| crystal | symmetry | theory | volume [Å^3/atom] |
|---|---|---|---|
| TaNi4Be | P4/nmm, tetragonal | DFT (r2SCAN) | 10.9 |